Simulation summary

* pristine (0001) facet of α-phase Al₂O₃, C atom (bonded to 3 F and C; one of 2 alike) of intact adsorbed hexafluoroacetylacetone (enol), coverage 0.73 per nm²: r2SCAN ΔSCF on r2SCAN+rVV10 geometries (remark: its lab check passed, but had no case like this; at best metastable, as a reacted form is lower; a bond of the surface opens; less sure, as electrons probably drifted into a level that the hole pulls down) core-level C 1s binding energy (from the vacuum level of the adsorbate-free surface, calibrated to one measured line) 298.00 eV
* gaseous triethylindium (InEt3), C atom (bonded to 2 H, C and In; one of 3 alike), isolated molecule: PBEsol ΔSCF on r2SCAN+rVV10 geometries (remark: its lab check passed, but lacked some of these elements) core-level C 1s binding energy (from the vacuum level, calibrated to one measured line) 289.41 eV, core-level C 1s binding-energy shift (relative to C bonded to 4 H in gaseous CH4) -1.43 eV